compound & space group & case & theory & first-shell Xe bond distance (max.) [Å] & out-of-plane strain ε$_⊥$ for the (100) orientation [%] \\
\hline
XeC2O4F2 & C2/m & -1.5% biaxial strain in the (100) plane & rVV10 & 2.057 & 1.644 \\